Compound	Space group	Case	Theory	Remark	Calculated energy gap [eV]	measured
MnFePt₂	Pmmm	-0.8% strain applied along the [010] axis	DFT (PBE)	-	0.00	-
CdZn₂O₃	Cm	uniaxial [100] strain of +2.25%, laterally clamped	HSE06@PBE	-	1.70	-
C₂Si	P3m1	(0001) in-plane biaxial strain of -1.2%	GW (G0W0 from PBE)	-	2.06	-
NbSb₂	C2/m	(010) in-plane biaxial strain of -2.4%	DFT (r2SCAN)	-	0.00	-
BaSrZr₂O₆	Pmm2	-	PBEsol0	-	5.50	-
WO3	Pm-3m	+3% biaxial strain in the (001) plane, other dimensions held	PBE0@PBE	-	2.61	unstrained WO3 (phase not stated): band gap = 2.8 eV (indirect, approximate)
Ta₂O₅	Cmmm	initial structure: P2/m	GW (G0W0 from PBE)	-	3.44	Ta2O5 (phase not stated): band gap = 4.0 eV
SnC8Si	P1	-	DFT (PBEsol)	-	0.00	-
Sc₃InN₄	Cmmm	-	TPSS	-	0.76	-
In₂O₃	C2/m	-	HSE06@PBE	-	2.19	In2O3 (Ia-3): optical gap = 3.7 eV
La2ScBiO6	Fm-3m	-	DFT (r2SCAN)	-	0.29	-
CdP2	Pna21	-	DFT (PBEsol)	-	1.35	CdP2 (phase not stated): band gap = 2.02 eV
GeSi7	Pmm2	+4.5% shear strain between [100] and [010]	DFT (PBEsol)	doubtful: the gap is so narrow that the bands may be crossed or inverted	0.10	-
InGaAl₄N₆	P3m1	under an applied pressure of 10 GPa	r²SCAN+rVV10	-	1.92	-
Ba₃B₂As₄	P2₁2₁2₁	+2% biaxial (010) strain at constant perpendicular cell length	HSE06@PBE	-	2.09	-
FeB2	Pnma	+2% biaxial strain in the (010) plane, other dimensions held	hybrid DFT (HSE06)	-	1.14	-